r2SCAN+rVV10 run on CuInP2S6 (monolayer, structure type CuInP2S6), at -1% biaxial strain, uniform polarization reversal at fixed lattice, starting with the dipole pointing up, s is the path length over all atoms (remark: not checked against measurements) finished: energy relative to the start at s = 0.27 Å = 28.3 meV per 10-atom cell, energy relative to the start at s = 0.55 Å = 89.7 meV per 10-atom cell, energy relative to the start at s = 0.85 Å = 153.4 meV per 10-atom cell, energy relative to the start at s = 1.17 Å = 204.8 meV per 10-atom cell, energy relative to the start at s = 1.42 Å = 220.1 meV per 10-atom cell, energy relative to the start at s = 1.72 Å = 212.1 meV per 10-atom cell